Calculated properties

Calculations on Pb2ZrTiSe6 [Cm] with PBEsol yield a formation enthalpy of -0.75 eV/atom.